Simulation summary

## amorphous mixed oxide of indium, gallium and zinc in the atomic proportions 10:1:1, In atom (bonded to 5 O; 3.80 Å from the defect) at an O vacancy holding two H (charge 0; as two H on metals; the missing O was bonded to 2 Ga and 1 Zn; nearest metals Ga at 1.6 Å, Ga at 2.1 Å, Zn at 2.1 Å, Ga at 3.2 Å and In at 3.5 Å)
HSE06 on r2SCAN geometries results
remark: such values missed their lab check, which had only other elements; a learned potential made the glass; includes a lasting rearrangement of the glass
quadrupole coupling C_Q of ¹¹⁵In: 291 MHz

## non-crystalline InGaZnO4, In atom (bonded to 4 O and 1 H; to 4 O without the defect; 1.81 Å from the defect) at an O vacancy with one H 3.5 Å away (charge -1; as H on metal; the missing O was bonded to 3 In and 1 Ga; the metals nearest to the vacant site are In at 1.6 Å, In at 1.8 Å, In at 2.2 Å, Zn at 3.5 Å and Ga at 3.6 Å)
HSE06 on r2SCAN geometries results
remark: such values missed their lab check, which had only other elements; a learned potential made the glass; metals trap two of the electrons, and in HSE06 such forms are almost never as stable as charge +1
quadrupole coupling C_Q of ¹¹⁵In: -198 MHz

## amorphous In-Ga oxide (In:Ga = 2:1), In atom (bonded to 5 O and 1 H; to 6 O without the defect; 2.00 Å from the defect) at an O vacancy with one H 2.6 Å away (charge -1; as H on metal; the missing O was bonded to 3 In and 1 Ga; the metals nearest to the vacant site are In at 1.7 Å, Ga at 2.2 Å, In at 2.2 Å, Ga at 2.5 Å and Ga at 3.5 Å)
HSE06 on r2SCAN geometries results
remark: such values missed their lab check, which had only other elements; a learned potential made the glass; metals trap two of the electrons, and in HSE06 such forms are almost never as stable as charge +1
quadrupole coupling C_Q of ¹¹⁵In: 275 MHz

## amorphous mixed oxide of indium, gallium and zinc in the atomic proportions 3:2:1, In atom (bonded to 6 O at 2.11 to 2.56 Å), defect-free, quenched sample 3
HSE06 on r2SCAN geometries results
remark: such values missed their lab check, which had only other elements; a learned potential made the glass
quadrupole coupling C_Q of ¹¹⁵In: 101 MHz

## amorphous mixed oxide of indium, gallium and zinc in the atomic proportions 2:1:2, In atom (bonded to 6 O; 3.77 Å from the defect) at an O vacancy (charge 0; the missing O was bonded to 2 Ga and 1 Zn; nearest metals Ga at 1.3 Å, Zn at 1.9 Å, Ga at 2.7 Å, Zn at 2.8 Å and In at 3.4 Å)
HSE06 on r2SCAN geometries results
remark: such values missed their lab check, which had only other elements; a learned potential made the glass; includes a lasting rearrangement of the glass
quadrupole coupling C_Q of ¹¹⁵In: -99 MHz

## a-InZnO (In:Zn = 1:2), In atom (bonded to 5 O; 3.84 Å from the defect) at two interstitial H from a split H2 (charge 0; as one H on metal and a hydroxyl; the metals nearest to either H are Zn at 1.6 Å, Zn at 2.4 Å, Zn at 2.4 Å, Zn at 2.5 Å and In at 2.6 Å)
LAK on r2SCAN geometries results
remark: such values missed their lab check, which had only other elements; a learned potential made the glass
quadrupole coupling C_Q of ¹¹⁵In: 226 MHz

## a-InZnO (In:Zn = 2:1), In atom (bonded to 5 O; 3.85 Å from the defect) at an O vacancy with one H 3.3 Å away (charge -1; as H on metal; the missing O was bonded to 3 In and 1 Zn; the metals nearest to the vacant site are In at 1.8 Å, In at 1.9 Å, In at 2.0 Å, In at 3.4 Å and In at 3.5 Å)
LAK on r2SCAN geometries results
remark: such values missed their lab check, which had only other elements; a learned potential made the glass; metals trap two of the electrons, and in HSE06 such forms are almost never as stable as charge +1
quadrupole coupling C_Q of ¹¹⁵In: 179 MHz

## amorphous mixed oxide of indium, gallium and zinc in the atomic proportions 3:1:1, In atom (bonded to 5 O; 3.36 Å from the defect) at an O vacancy (charge +2; the missing O was bonded to 2 In and 1 Ga; nearest metals Ga at 1.8 Å, In at 2.0 Å, In at 2.5 Å, In at 3.4 Å and Zn at 3.5 Å)
LAK on r2SCAN geometries results
remark: such values missed their lab check, which had only other elements; a learned potential made the glass; includes a lasting rearrangement of the glass
quadrupole coupling C_Q of ¹¹⁵In: -134 MHz

## a-InGaO (In:Ga = 3:1), In atom (with a share of the trapped electrons; neighbours O at 2.18, 2.22, 2.24 and 2.26 Å; nearest metal In at 2.94 Å; 1.61 Å from the defect) at an O vacancy (charge 0; the missing O was bonded to 3 In; nearest metals In at 1.6 Å, In at 1.8 Å, In at 2.3 Å, Ga at 3.6 Å and In at 3.8 Å)
HSE06 on r2SCAN geometries results
remark: such values missed their lab check, which had only other elements; a learned potential made the glass; the sign means little, as η is near 1
quadrupole coupling C_Q of ¹¹⁵In: -172 MHz
field-gradient asymmetry η: 0.89

## a-InZnO (In:Zn = 5:1), In atom (bonded to 6 O at 2.09 to 2.49 Å), defect-free, quenched sample 5
HSE06 on r2SCAN geometries results
remark: such values missed their lab check, which had only other elements; a learned potential made the glass
quadrupole coupling C_Q of ¹¹⁵In: -193 MHz

## a-InGaO (In:Ga = 1:2), In atom (bonded to 6 O; 2.15 Å from the defect) at an O vacancy (charge +2; the missing O was bonded to 1 In and 2 Ga; nearest metals Ga at 2.1 Å, In at 2.1 Å, Ga at 2.2 Å, Ga at 2.6 Å and Ga at 3.4 Å)
HSE06 on r2SCAN geometries results
remark: such values missed their lab check, which had only other elements; a learned potential made the glass
quadrupole coupling C_Q of ¹¹⁵In: -125 MHz

## amorphous In-Ga-Zn oxide (In:Ga:Zn = 5:1:3), In atom (bonded to 5 O; 3.57 Å from the defect) at interstitial H (charge -1; as a hydroxyl; nearest metals Zn at 2.6 Å, In at 2.6 Å, Ga at 2.6 Å, Zn at 2.6 Å and Ga at 2.7 Å)
DFT (r2SCAN) results
remark: such values missed their lab check, which had only other elements; a learned potential made the glass; it may ionize in a larger cell; metals trap two of the electrons, and in HSE06 such forms are almost never as stable as charge +1; includes a lasting rearrangement of the glass; the sign means little, as η is near 1
quadrupole coupling C_Q of ¹¹⁵In: -222 MHz
field-gradient asymmetry η: 0.97

## amorphous mixed oxide of indium, gallium and zinc in the atomic proportions 1:1:2, In atom (bonded to 5 O; 3.88 Å from the defect) at an O vacancy holding two H (charge +2; as one H on metal and a hydroxyl; the missing O was bonded to 1 Ga and 2 Zn; nearest metals Ga at 1.9 Å, Zn at 2.0 Å, Zn at 2.5 Å, Ga at 3.3 Å and Zn at 3.4 Å)
LAK on r2SCAN geometries results
remark: such values missed their lab check, which had only other elements; a learned potential made the glass
quadrupole coupling C_Q of ¹¹⁵In: 138 MHz

## amorphous mixed oxide of indium, gallium and zinc in the atomic proportions 5:1:6, In atom (bonded to 5 O at 2.03 to 2.50 Å), defect-free, quenched sample 6
DFT (r2SCAN) results
remark: such values missed their lab check, which had only other elements; a learned potential made the glass
quadrupole coupling C_Q of ¹¹⁵In: 284 MHz
field-gradient asymmetry η: 0.83

## amorphous mixed oxide of indium, gallium and zinc in the atomic proportions 2:1:3, In atom (bonded to 6 O at 2.10 to 2.53 Å), defect-free, quenched sample 7
HSE06 on r2SCAN geometries results
remark: such values missed their lab check, which had only other elements; a learned potential made the glass
quadrupole coupling C_Q of ¹¹⁵In: 174 MHz

## a-InGaO (In:Ga = 1:1), In atom (bonded to 5 O at 2.08 to 2.18 Å), defect-free, quenched sample 5
HSE06 on r2SCAN geometries results
remark: such values missed their lab check, which had only other elements; a learned potential made the glass
quadrupole coupling C_Q of ¹¹⁵In: -196 MHz

## amorphous mixed oxide of indium, gallium and zinc in the atomic proportions 1:4:1, In atom (bonded to 6 O at 2.10 to 2.50 Å), defect-free, quenched sample 8
HSE06 on r2SCAN geometries results
remark: such values missed their lab check, which had only other elements; a learned potential made the glass
quadrupole coupling C_Q of ¹¹⁵In: -198 MHz

## amorphous In-Zn oxide (In:Zn = 1:5), In atom (bonded to 5 O; to 6 O without the defect; 2.64 Å from the defect) at an O vacancy holding one H (charge +1; as H on metal; the missing O was bonded to 1 In and 3 Zn; nearest metals Zn at 2.0 Å, Zn at 2.2 Å, In at 2.6 Å, Zn at 2.7 Å and Zn at 3.2 Å)
LAK on r2SCAN geometries results
remark: such values missed their lab check, which had only other elements; a learned potential made the glass
quadrupole coupling C_Q of ¹¹⁵In: 281 MHz

## amorphous mixed oxide of indium, gallium and zinc in the atomic proportions 4:1:1, In atom (bonded to 6 O; 2.99 Å from the defect) at interstitial H (charge +1; as a hydroxyl; nearest metals In at 2.7 Å, Zn at 2.7 Å, Zn at 2.8 Å, In at 2.8 Å and In at 2.9 Å)
LAK on r2SCAN geometries results
remark: such values missed their lab check, which had only other elements; a learned potential made the glass
quadrupole coupling C_Q of ¹¹⁵In: -239 MHz

## amorphous In-Ga-Zn oxide (In:Ga:Zn = 2:3:1), In atom (with a share of the trapped electrons; neighbours O at 2.14, 2.19 and 2.23 Å; nearest metal Ga at 2.99 Å; 1.63 Å from the defect) at an O vacancy (charge 0; the missing O was bonded to 1 In and 2 Ga; nearest metals In at 1.6 Å, Ga at 1.8 Å, Ga at 2.1 Å, In at 2.9 Å and In at 3.6 Å)
DFT (r2SCAN) results
remark: such values missed their lab check, which had only other elements; a learned potential made the glass; the sign means little, as η is near 1
quadrupole coupling C_Q of ¹¹⁵In: -184 MHz
field-gradient asymmetry η: 0.95

## a-InZnO (In:Zn = 1:1), In atom (bonded to 5 O; to 6 O without the defect; 3.23 Å from the defect) at interstitial H (charge +1; as a hydroxyl; nearest metals In at 2.6 Å, In at 2.7 Å, In at 2.8 Å, Zn at 3.0 Å and In at 3.1 Å)
LAK on r2SCAN geometries results
remark: such values missed their lab check, which had only other elements; a learned potential made the glass
quadrupole coupling C_Q of ¹¹⁵In: -365 MHz

## a-InGaO (In:Ga = 1:5), In atom (bonded to 6 O; 3.60 Å from the defect) at interstitial H (charge -1; as H on metal; nearest metals Ga at 1.5 Å, In at 2.3 Å, Ga at 2.3 Å, Ga at 3.5 Å and Ga at 3.5 Å)
HSE06 on r2SCAN geometries results
remark: such values missed their lab check, which had only other elements; a learned potential made the glass; usually not the lowest form at this charge; includes a lasting rearrangement of the glass
quadrupole coupling C_Q of ¹¹⁵In: 265 MHz

## amorphous In-Zn oxide (In:Zn = 1:3), In atom (bonded to 6 O at 2.05 to 2.47 Å), defect-free, quenched sample 5
HSE06 on r2SCAN geometries results
remark: such values missed their lab check, which had only other elements; a learned potential made the glass
quadrupole coupling C_Q of ¹¹⁵In: -368 MHz